Our DFT code (PBE) gives Pt(111) at +2% strain, 400 °C, 100 Pa a minimum exchange energy with the second layer of 0.00 eV, a barrier for the reaction of OH with atomic hydrogen of 0.28 eV and a log₁₀(t_clean/s) of -3.92.
RPBE predicts that Cu on Ni(111) at 100 Pa and 220 °C has a minimum exchange energy with the second layer of 0.28 eV, an O + H barrier height of 1.10 eV and a barrier for the reaction of OH with atomic hydrogen of 0.97 eV.
RPBE gives Pt on Ru(0001) at 10000 Pa and 250 °C a minimum exchange energy with the second layer of 0.93 eV, an O + H barrier height of 0.73 eV and a barrier for the reaction of OH with atomic hydrogen of 0.31 eV.
VASP (RPBE) gives the +2% strained Pt3In/Re/Os(0001) surface at 250 °C a minimum exchange energy with the second layer of 1.85 eV, an adsorption energy (ΔE_ads) for CO of -0.828 eV, a stretching frequency ν(M–CO) at the on-top site of 439 1/cm and a stretching frequency ν(C–O) for top-site CO of 2051 1/cm.